Computed values

rhombohedral CdZn₃STe₃ (R3m) | r²SCAN | E_f -0.6 eV/atom